Computed values

At the r²SCAN on r²SCAN+rVV10 geometries level, an O atom (bonded to Mo) of intact adsorbed MoO2Cl2 on bare monoclinic HfO2(-111) (coverage 0.76 per nm²) shows a Q$_{Bader}$ of O (ground state) of -0.73 e, a Bader charge of O with the core hole (hole charge included) of -0.48 e and a core-hole-induced increase in the adsorbate's Bader electron count (overestimates CT) of 0.40.